Calculated properties

compound  symmetry  case  functional  remark  surface energy per unit area [J/m²]
GdYGaHf3N3  C2/m  (101) surface  r2SCAN meta-GGA  -  2.01
(10-10)-oriented ZrPtGe surface  P-62m, #189  -  r2SCAN meta-GGA  -  1.72
NiZnAs  P4/nmm  (211) surface, no spin  r2SCAN meta-GGA  -  0.95
(100)-oriented Fe3CoB8 surface  Pm, #6  -  r2SCAN meta-GGA  -  2.21
(001)-oriented Y4Pt9Al24 surface  C2/m, #12  -  r2SCAN meta-GGA  -  1.40
(10-10)-oriented Nb3V2Ge3C surface  P6_3/mcm, #193  -  r²SCAN+rVV10  -  2.23
(2-1-16)-oriented Ba9Pd6O2 surface  R3, #146  -  r2SCAN meta-GGA  -  0.51
(11-20)-oriented AlNbO3 surface  P-6m2, #187  -  r2SCAN meta-GGA  -  2.01
(001)-oriented ordered AlAs0.0625P0.9375 surface  P2/m, #10  -  r2SCAN meta-GGA  -  0.33
LiCuBeSnS4  I-4  (112) surface  r2SCAN meta-GGA  may be polar  0.69
(001)-oriented Zn2(NH2)F3 surface  Pmmn, #59  -  r2SCAN meta-GGA  -  0.17
Pt2Cu  C2/m  (40-1) surface  r²SCAN+rVV10  -  2.17
(20-21)-oriented ScNbN2 surface  P6_3/mmc, #194  -  DFT (PBEsol)  -  2.61
NaAgF2  R-3m  (10-14) surface  r2SCAN meta-GGA  -  0.35
(10-17)-oriented CaLa4O2N3 surface  R-3m, #166  -  r²SCAN+rVV10  -  1.05
(101)-oriented YCuS2 surface  Pnma, #62  -  r²SCAN+rVV10  -  0.71
(10-12)-oriented Zr3Ta2C2N2 surface  P-3m1, #164  -  r2SCAN meta-GGA  -  2.35
(10-10)-oriented Al13AsP10Se3 surface  P3, #143  -  r²SCAN+rVV10  -  0.96
(001)-oriented Sc2WAl3 surface  P4/mmm, #123  -  r2SCAN meta-GGA  -  1.53
tetragonal AgI  P4/nmm  (103) surface  r²SCAN+rVV10  -  0.21
(0001)-oriented Hf6C4S3 surface  P3m1, #156  -  r2SCAN meta-GGA  -  0.05
(001)-oriented Ba3ScRuAsO4 surface  P4/nmm, #129  -  r²SCAN+rVV10  -  0.60
(11-20)-oriented RaTiO3 surface  P6_3/mmc, #194  -  r²SCAN+rVV10  -  1.39
Ba3SrGe2  Pmc21  (110) surface  r2SCAN meta-GGA  -  0.52